{"compound": "ordered In₀.₅Ga₀.₅P₀.₂₅Sb₀.₇₅", "space_group": "#156", "system": "neutral P_In (next to 4 Sb), 32-atom cell, μ_i = μ_i(pure element)", "method": "DFT-HSE06", "remark": "doubtful: it includes the strain energy of another functional's geometry", "E_f [eV]": 1.8}
{"compound": "BaCuSi", "space_group": "#129", "system": "neutral V_Si, 24-atom cell, μ_i = μ_i(pure element)", "method": "DFT-r2SCAN", "E_f [eV]": 1.3}
{"compound": "W₃RhB₃", "space_group": "#63", "system": "neutral V_B (next to 2 B), 42-atom cell, μ_i = μ_i(pure element)", "method": "DFT-r2SCAN", "E_f [eV]": 1.5}
{"compound": "In₃Ga₄P₆As", "space_group": "#8", "system": "neutral As_Ga (site 4 of 4), 28-atom cell, μ_i = μ_i(pure element)", "method": "N12", "remark": "doubtful: it includes the strain energy of another functional's geometry", "E_f [eV]": 2.2}
{"compound": "In₇P₄Sb₃", "space_group": "#1", "system": "neutral In_P (site 3 of 4), 28-atom cell, μ_i = μ_i(pure element)", "method": "vdW-DF-cx", "E_f [eV]": 1.8}
{"compound": "In3P2Sb", "space_group": "P3m1", "system": "neutral P interstitial, 48-atom cell, from the pure elements", "method": "vdW-DF2", "remark": "doubtful: it includes the strain energy of another functional's geometry", "E_f [eV]": 3.2}
{"compound": "Pd₃Tl₂Se₂", "space_group": "#166", "system": "neutral V_Tl (8-fold site), 28-atom cell, μ_i = μ_i(pure element)", "method": "DFT-PBEsol", "E_f [eV]": 1.5}
{"compound": "ordered In₀.₂₅Al₀.₇₅P₀.₇₅As₀.₂₅", "space_group": "#5", "system": "neutral V_Al (next to 1 As and 3 P), 48-atom cell, μ_i = μ_i(pure element)", "method": "DFT (LDA)", "remark": "doubtful: it includes the strain energy of another functional's geometry", "E_f [eV]": 3.7}